First-principles data

Crystal  Symmetry  Theory  V/N [A^3/atom]
Ca4Au3Bi  I4/mmm, #139  r²SCAN+rVV10  24.8